{"compound": "hydroxylated monoclinic ZrO2(001) surface (7.5 bridging OH/nm²)", "system": "O atom (in C5H7O2; bonded to C, and to Zr of the surface) of reacted acetylacetone (enol) (split into C5H7O2 (on Zr) and H (on O)), 0.93 nm⁻² coverage", "method": "r2SCAN ΔSCF on r2SCAN+rVV10 geometries", "remark": "its lab check passed, but had no case like this; other products may be lower", "binding energy Eb of the oxygen 1s level with respect to the vacuum level of the surface without adsorbates (calibrated to one measured line) [eV]": 536.26, "ΔEB(O 1s) relative to the substrate line [eV]": 1.24, "initial-state term of ΔEB(O 1s) relative to the substrate line [eV]": 0.38, "final-state relaxation term in BE(O 1s) − BE(substrate O 1s) [eV]": 0.86}
{"compound": "cubic Y2O3", "space_group": "Ia-3", "system": "Al on Y's site next to Ge on Y's site, charge -1, C1 symmetry, local vibrational mode: the highest of 3 found about its light atoms, mainly a stretch of O-Al", "method": "HSE06 at r2SCAN's lattice", "remark": "its lab check passed, but had no case like this", "harmonic wavenumber [1/cm]": 675}
{"compound": "the reaction RuCp2* + H* → Ru(Cp)* + CpH* on Al/Ru-terminated RuAl(110)", "method": "rev-vdW-DF2", "remark": "this method puts whole depositions too far uphill", "ΔrE for separately adsorbed species [eV]": -1.62}
{"compound": "third transition state in the aqueous cleavage of the Si-O bond of Si(OH)F2-OH by H2F3⁻", "system": "3 further explicit waters, etchant at 1 mol/L, associative path; at this point: Si-O breaks", "method": "B3LYP-D4/C-PCM", "silicon–oxygen separation along the bond to the leaving group [Å]": 3.059, "imaginary frequency magnitude [1/cm]": 35}
{"compound": "Cl/TiN(100) at a coverage of 11.2 atoms/nm² on the initially bare surface", "system": "recoil ejection of TiCl from the surface, outward-normal kick to the whole TiCl group, 1 Ti-N and 4 Ti-Cl bonds to the surface, Ti 2.28 Å below the highest atom, 0.71 nm² cell, 0 K", "method": "RPBE on r2SCAN geometries", "remark": "not checked against measurements", "energy required to fully detach neutral TiCl without re-optimisation of either fragment [eV]": 7.45}
{"compound": "Ni2Si (dinickel silicide)", "space_group": "Pnma, #62", "system": "germanium diffusion via vacancies, at a Ni lattice site with a paired Ni vacancy, cell axes ordered b < a < c", "method": "optB86b-vdW on r2SCAN geometries", "remark": "the same calculation in r2SCAN missed its lab check", "Q at fixed vacancy concentration [eV]": 0.80}
{"compound": "amorphous InGaZnO4 with 6.9 OH per nm²", "system": "reaction O-SiH(NMe2)2* + H2O → O-SiH(NMe2)(OH)* + HNMe2 (co-reactant's ligand exchange; following O-H* + SiH(NMe2)3 → O-SiH(NMe2)2* + HNMe2; the grafted Si is bonded to one O of the surface), 1.16 nm² cell", "method": "r2SCAN+rVV10", "remark": "one patch of a glass that a learned potential made", "vibrational zero-point contribution to the energy barrier from the adsorbed state [eV]": 0.05, "ΔZPE‡ relative to the separated reactants [eV]": 0.15, "zero-point energy correction to the adsorption energy before reaction [eV]": 0.11, "ΔE_ZPE of reaction, separated products minus separated reactants [eV]": 0.07}
{"compound": "Al(N(CH3)2)2Cp adsorbed on Al/Cu-terminated η2-CuAl(001) (axes b < c < a)", "method": "optB88-vdW//rev-vdW-DF2", "remark": "the same calculation in rev-vdW-DF2 missed its lab check on binding energies; an adsorbate's ring lies on the surface, and has nearly left its metal", "adsorption free energy in the harmonic approximation at 200 °C and 10 Pa [eV]": -1.62, "adsorption free energy in the harmonic approximation at 300 °C and 10 Pa [eV]": -1.25, "adsorption free energy in the harmonic approximation at 400 °C and 10 Pa [eV]": -0.89}